compound  space group  system  method  remark  interatomic distance of the most elongated Si-N neighbor pair at 0% applied shear strain [Å]  interatomic distance of the most elongated Si-N neighbor pair at 1.4% applied shear strain [Å]  interatomic distance of the most elongated Si-N neighbor pair at 3.5% applied shear strain [Å]  interatomic distance of the most elongated Si-N neighbor pair at 7% applied shear strain [Å]  interatomic distance of the most elongated Si-N neighbor pair at 10.5% applied shear strain [Å]  interatomic distance of the most elongated Si-N neighbor pair at 14% applied shear strain [Å]
Si3N4  P31c  α-Si3N4-type structure, sheared in the [-12-10] direction on (0001) planes, other five stress components relaxed  r2SCAN meta-GGA  the indices depend on the axes' setting, which may be turned 180° about c from the usual one  1.719  1.723  1.730  1.741  1.752  1.765